Simulation summary

[HSE06] Zr2TiSe6 (C2/m): calculated electronic band gap of a single layer = 0.79 eV
[r2SCAN+rVV10 with HSE06 band edges] tungstenite (WS2) (P63/mmc), W self-interstitial (W(i)), in the growth limit that most favours this defect (remark: further charges may be stable): formation energy at the VBM for charge state +4 = 2.51 eV, formation energy at the VBM for charge state +3 = 2.07 eV, formation energy at the VBM for charge state +2 = 2.01 eV, formation energy at the VBM for charge state +1 = 2.83 eV, formation energy at the VBM for charge state 0 = 3.89 eV
[HSE06] monoclinic HfO2 (P21/c), In on Hf's site next to Y on Hf's site (remark: shallow levels aren't counted): lowest stable net charge = -2 e
[r²SCAN] 3C-SiC, As(i) diffusion, 1+ charge state, unpaired electrons: 2 (remark: If the spin changes on the way, to 0 unpaired electrons, the barrier in r2SCAN could be as low as 3.18 eV; If the spin changes on the way, to 0 unpaired electrons, the barrier in HSE06 could be as low as 3.10 eV): migration barrier in all three dimensions = 3.36 eV
[r2SCAN+rVV10] yellow TlI(0 1 0), terminated by Tl over I: azimuthally averaged tensile surface stress = 0.0 N/m
[r²SCAN] beta-AgVO3 (Cm), (010) surface, ending in AgVO3 over AgVO3, from the bulk band edges: IP = 6.69 eV
[r2SCAN with HSE06 band edges] zinc-blende ZnSe (F-43m), interstitial H, in the growth that favours it most: formation energy at the VBM for charge state +1 = 0.84 eV, formation energy at the VBM for charge state -1 = 4.11 eV
[HSE06] α-quartz SiO2, Zr-vacancy pair (ZrSi–VSi) (remark: Zr_Si–v_Si(-4) can rearrange into a lower defect; Zr_Si–v_Si(-4) has rearranged away from the named sites; Zr_Si–v_Si(-4) may not be converged; Zr_Si–v_Si can rearrange into a lower defect): metastable trap level Et − Ev (4-/3-) = 5.70 eV, metastable trap depth Ec − Et (4-/3-) = 2.09 eV